Simulation summary

Crystal	Symmetry	Theory	μe in the basal plane at room temperature [cm² V⁻¹ s⁻¹]	300 K electron mobility along the crystallographic c-axis [cm² V⁻¹ s⁻¹]	Electron mobility parallel to the applied stress at room temperature [cm² V⁻¹ s⁻¹]	Average electron mobility perpendicular to the stress at room temperature [cm² V⁻¹ s⁻¹]	Orientation-averaged mobility of holes at room temperature [cm² V⁻¹ s⁻¹]	Basal-plane μp at room temperature [cm² V⁻¹ s⁻¹]
AlSiP	P3m1	PBEsol on HSE06 bands+SOC	514.8	581.2	581.2	514.8	137.9	195.5